We ran r²SCAN on r²SCAN+rVV10 geometries on a Se atom (in C5H14OSbSeSi; bonded to Si and Sb) of the adsorbed product of the step O-Sb(OEt)2* + Se(SiMe3)2 → O-Sb(OEt)(Se(SiMe3))* + SiMe3(OEt) (earlier: Sb(OEt)3 binds at O-H and loses OEt as EtOH) on hydroxylated α-cristobalite SiO2(101) (single silanols, 4.9 OH/nm²) (coverage 0.61 × 10¹⁴ cm⁻²) (remark: the product may have lower forms; less sure, as electrons probably drifted into a level that the hole pulls down) and found that its Se Bader charge (core-hole state, incl. hole charge) is -0.53 e and its core-hole-induced increase in the adsorbate's Bader electron count (overestimates CT) is 0.12.
When the In-H pair (In_Zn–H_i) in sphalerite ZnSe (charge 0, atom: Se with 3 Zn at 2.46 Å and 1 In at 2.84 Å, 2.8 Å from the defect) is calculated with DFT (r2SCAN), the QTAIM atomic charge of Se in the ground state is -0.81 e and the defect-induced change in the Bader charge on selenium is -0.01 e.
We ran DFT (r2SCAN) on the Re-H pair (Re_W–H_i) in 2H-WSe2 (space group #194) (2H polytype, at the measured lattice, charge 0, atom: Se with 2 W at 2.52 to 2.58 Å and 1 Re at 2.58 Å, 2.5 Å from the defect) and found that its QTAIM atomic charge of Se in the ground state is -0.47 e and its defect-induced change in the Bader charge on selenium is 0.07 e.